Simulation summary

* alpha-cristobalite SiO2 (101) surface carrying 4.9 × 10¹⁴ single silanols/cm², band of the C-H stretch of CH bonded to two C and Hf (10 modes per cell) at the reacting site after the step O-H* + HfCp2Me2 → O-Hf(C5H5)2Me* + CH4, 1.6 nm² supercell: DFT (PBEsol) (remark: such values missed their lab check in r2SCAN+rVV10; the product may have lower forms) intensity-weighted band centre (harmonic) 3157 cm-1